Calculated properties

compound; case; theory; final-state Ta–N bond length (new bond) [Å]
β-Si3N4(0001) with respective NH2 and NH surface densities of 6.0 and 6.0 nm⁻²; "reaction Si-N-H* + TaCl5 → Si-N-TaCl4* + HCl (next cycle's ligand exchange; following N-H* + SiCl4 → N-SiCl3* + HCl and then N-SiCl3* + NH3 → N-SiCl2(NH2)* + HCl and then N-SiCl2(NH2)* + NH3 → N-SiCl(NH2)2* + HCl and then N-SiCl(NH2)2* + NH3 → N-Si(NH2)3* + HCl; the grafted Si is bonded to one NH of the surface), cell area 1.50 nm²"; r²SCAN+rVV10; 1.98